{"compound": "trisilylamine adsorbed on fluorinated bixbyite Y2O3(111), with 3.1 bridging F per nm²", "system": "coverage 0.52 per nm², intact", "method": "HSE06-D3//r²SCAN+rVV10", "remark": "not checked against measurements", "adsorption energy (negative if bound) [eV]": -1.85}
{"compound": "SF6 precursor or reactant on an unpassivated monoclinic HfO2(001) surface", "system": "coverage 0.95 per nm², intact", "method": "r²SCAN+rVV10", "remark": "not checked against measurements; the surface is metastable, as it has a lower form", "adsorption energy (negative if bound) [eV]": -0.45}
{"compound": "Ti(NMe2)4 adsorbed on hydroxylated β-Ga2O3(010), with 5.8 terminal OH and 5.8 bridging OH per nm²", "system": "coverage 0.73 per nm², intact", "method": "r²SCAN+rVV10", "remark": "not checked against measurements; partly dissociated, with a bond stretched by over 18%; at best metastable, as a reacted form is lower in r2SCAN+rVV10", "adsorption energy (negative if bound) [eV]": -1.34}
{"compound": "IrCl(CO)3 on Si/Ir(111) at an Si precoverage of 7.8 atoms/nm²", "system": "1.03 nm² cell", "method": "rev-vdW-DF2", "remark": "this method missed its lab check on clean surfaces; a bond is so stretched that an adsorbate may be little more than its pieces; it may split as it lands", "adsorption energy E_ads (negative = bound) [eV]": -2.48, "ΔΔE_ads vs. clean surface (positive = weaker binding) [eV]": 0.85}
{"compound": "Rh(hfac)(CO)2 adsorbed on Rh(111) precovered with 15.9 Zn per nm²", "system": "1.57 nm² cell, hfac: hexafluoroacetylacetonate", "method": "optB88-vdW//rev-vdW-DF2", "remark": "the same calculation in rev-vdW-DF2 missed its lab check on clean surfaces", "adsorption energy E_ads (negative = bound) [eV]": -1.19, "ΔΔE_ads vs. clean surface (positive = weaker binding) [eV]": 2.22}
{"compound": "CH3CHCH2 on the Si/Ti-terminated (0001) surface of Ti5Si3", "method": "rev-vdW-DF2", "remark": "this method missed its lab check; the program warned about an electronic state", "adsorption energy E_ads (negative = bound) [eV]": -1.87, "reaction energy of formation from gaseous CH4 and gaseous H2 [eV]": 0.97}
{"compound": "MoCl5 on hydroxylated wz-ZnO(0001) with 5.6 nm⁻² bridging OH", "system": "coverage 0.92 per nm², intact", "method": "r²SCAN+rVV10", "remark": "not checked against measurements; partly dissociated, with a bond stretched by over 18%; the slab has an unscreened polarization field; at best metastable, as a reacted form is lower in r2SCAN+rVV10; a bond of the surface opens", "adsorption energy (negative if bound) [eV]": -4.82}
{"compound": "NiCp(NO) adsorbed on Ni/Si-terminated NiSi(111) precovered with 7.8 Ni per nm²", "system": "1.16 nm² cell", "method": "rev-vdW-DF2", "remark": "this method missed its lab check on clean surfaces", "adsorption energy E_ads (negative = bound) [eV]": -3.26}
{"compound": "CH3CH2OH adsorbed on Mo(110) with a precoverage of 2.7 CH2CHCH2 nm⁻²", "system": "1.12 nm² cell", "method": "RPBE//rev-vdW-DF2", "remark": "the same calculation in rev-vdW-DF2 missed its lab check on clean surfaces", "adsorption energy E_ads (negative = bound) [eV]": 0.22, "ΔΔE_ads vs. clean surface (positive = weaker binding) [eV]": 0.36}
{"compound": "AsH3 on 1 ML H-capped Si(110) (one H atop each top Si)", "system": "coverage 0.80 per nm², intact", "method": "RPBE-D3//r²SCAN+rVV10", "remark": "not checked against measurements", "adsorption energy (negative if bound) [eV]": -0.16}
{"compound": "Cu(dmap)2 adsorbed on Al/Cu-terminated η2-CuAl(001) (axes b < c < a)", "system": "dmap: 1-dimethylamino-2-propoxide", "method": "r²SCAN+rVV10//rev-vdW-DF2", "remark": "the same calculation in rev-vdW-DF2 missed its lab check", "adsorption energy E_ads (negative = bound) [eV]": -5.22, "formation energy w.r.t. Cu(s) + CH4(g) + H2O(g) + NH3(g) + H2(g) [eV]": 6.30}
{"compound": "NO adsorbed on monolayer WS2 (freestanding)", "system": "coverage 0.72 per nm², intact", "method": "ωB97M-V//r²SCAN+rVV10", "remark": "not checked against measurements", "adsorption energy (negative if bound) [eV]": -0.12}
{"compound": "(CH3)3CNH2 adsorbed on Ru(0001) precovered with 2.9 CH2CHCH2 per nm²", "system": "1.02 nm² cell", "method": "RPBE//rev-vdW-DF2", "remark": "the same calculation in rev-vdW-DF2 missed its lab check on clean surfaces", "adsorption energy E_ads (negative = bound) [eV]": 0.60, "ΔΔE_ads vs. clean surface (positive = weaker binding) [eV]": 0.90}
{"compound": "SiH4 adsorbed on Co/Si-terminated CoSi(100) precovered with 1.3 iPr-amd per nm²", "system": "1.56 nm² cell, iPr-amd: N,N'-diisopropylacetamidinate", "method": "optB88-vdW//rev-vdW-DF2", "remark": "the same calculation in rev-vdW-DF2 missed its lab check on clean surfaces; it may split as it lands", "adsorption energy E_ads (negative = bound) [eV]": -1.09}
{"compound": "SF6 adsorbed on bare rutile SnO2(110)", "system": "coverage 0.78 per nm², intact", "method": "r²SCAN+rVV10", "remark": "not checked against measurements; depends on the slab's thickness", "adsorption energy (negative if bound) [eV]": -0.53}
{"compound": "atomic chlorine adsorbed on the Si-terminated (10-12) surface of TaSi2 with 6.5 preadsorbed iodine atoms per nm²", "system": "1.53 nm² cell", "method": "rev-vdW-DF2", "remark": "this method missed its lab check on clean surfaces; the surface itself rearranges; the search may have missed a lower arrangement of the layer", "adsorption energy E_ads (negative = bound) [eV]": -2.81, "ΔΔE_ads vs. clean surface (positive = weaker binding) [eV]": 0.81}